{"compound": "rhombohedral CuPtF6 (copper platinum fluoride)", "space_group": "R-3, no. 148", "system": "(10-10) facet, 7.2 Å film", "method": "r²SCAN", "surface energy [J/m2]": 0.9}